DFT results

Calculations on an O atom (neighbours Ga at 1.87 Å (which has 4 O), Zn at 1.90 Å (3 O), Zn at 2.00 Å (4 O), Zn at 2.38 Å (4 O)) in a-In–Ga–Zn–O with cation ratio In:Ga:Zn = 1:1:2 (pristine, quenched model 5, 1 eV broadening, energies calibrated against the measured ZnO peak) with LAK with a full core hole on r²SCAN geometries (remark: such values missed their lab check; a learned potential made the glass) yield an E_onset (O K-edge, σ = 0.25 Mb) of 532.63 eV, a center of gravity of the O K-edge absorption from 528 to 548 eV of 538.38 eV, a position of the 1st of 2 absorption peaks at the O K edge of 535.2 eV and an energy of the 2nd of 2 maxima in the oxygen K-edge X-ray absorption spectrum of 546.0 eV. Calculations on one impact of a neutral 25 eV H atom on rearranged form of amorphous Al2O3 with F (incident along the normal, aimed at a point 0.1 Å from the highest Al atom, on a line that passes 0.84 Å from F 1.3 Å above the top and 0.10 Å from Al at the top, slab at 0 K, at the moment of the greatest force on the projectile) with r²SCAN molecular dynamics (remark: one trajectory, not a mean; a learned potential made the glass) yield a force F exerted on the projectile of 78.4 eV/Å, a nearest-neighbour projectile–Al separation dNN of 0.74 Å, a depth z of the projectile (z = 0 at the topmost host atom, z > 0 below) of -0.67 Å and an E_kin,proj of 2.90 eV. Calculations on Mg_Ga–Mg_Ga in β-gallium oxide (charge +1, spin 3/2, on the Ga site with 6 O at a mean 2.00 Å and the Ga site with 6 O at a mean 2.00 Å, about C1 symmetry, nucleus: O with 2 Ga at 1.90 Å and 1 Mg at 2.11 Å, 4.93 Å from the atom with the most spin) with PBEsol on HSE06 geometries yield a Fermi contact hyperfine coupling a_iso of ¹⁷O of -11.0 MHz, an anisotropic part b of the ¹⁷O hyperfine interaction (A∥ = a_iso + 2b) of -23.2 MHz, a ¹⁷O quadrupole coupling constant of -3.71 MHz and a Voronoi atomic spin population ρ of 0.451 electrons. Calculations on the gas-phase dissociation SbMe2Ph⁺ → SbMe2 + Ph⁺ with ωB97M-V//ωB97X-D3(BJ) (remark: not checked against measurements) yield a ΔE of dissociation at 0 K of 3.36 eV. With r²SCAN ΔSCF on HSE06 geometries, we obtain for an Al atom (bonded to 4 O at 1.78 to 1.89 Å; 1.9 Å from the defect's centre; 2.9 Å into the amorphous Al2O3 from the interface) at an O vacancy (charge 0; 3.3 Å into the amorphous Al2O3 from the interface) in a stack of amorphous Al2O3 on amorphous In3GaZn2O8 (remark: atoms' shifts narrowly missed their lab check; one small model of the interface; the frozen core made Al's shifts 12% off in test molecules) an Al 2p binding energy shift relative to the average inside the defect-free amorphous Al2O3 of -0.57 eV. With HSE, we obtain for a regular As-As bond with added NH near the interface of Al2O3 on As-terminated In0.5Ga0.5As(001) (at a depth of 1.2 Å in In0.5Ga0.5As, measured from interface 1 between its upper As-terminated (001) face and Al2O3) (remark: one site in one model; shallow levels aren't counted; a lower structure may be missing; includes a wider rearrangement of the stack) a lowest-energy charge state with the Fermi level at the In0.5Ga0.5As valence band edge of 1 e and a stable charge state at the CBM of In0.5Ga0.5As of 0.00 e. Calculations on CH3OH* → CH3* + OH* on the Si-terminated HfSi(210) surface (b < c < a) with harmonic transition-state theory on RPBE//rev-vdW-DF2 yield a log10 of the forward rate constant in s⁻¹ at 200 °C of 2.5, a log10 of the forward rate constant in s⁻¹ at 300 °C of 4.6, a log10 of the forward rate constant in s⁻¹ at 400 °C of 6.1, a 300 °C reverse rate constant per site at unit coverages, log10(k/s⁻¹) of -1.7 and a log10 of the reaction probability per incident gas molecule at 300 °C of -6.6. With ωB97X-D3(BJ), we obtain for the transition state of the gas-phase protolysis MoHCp(CO)3 + HI → MoHI(CO)3 + CpH (on the S = 0 spin surface) an absolute value of the imaginary frequency of 66 cm^-1, a length of the additional Mo-H bond between the two reactants of 2.12 Å, a Mo–H Mayer BO (additional inter-reactant bond) of 0.15 and an overall charge on the first reactant's atoms by Hirshfeld (stockholder) partitioning of 0.53 e.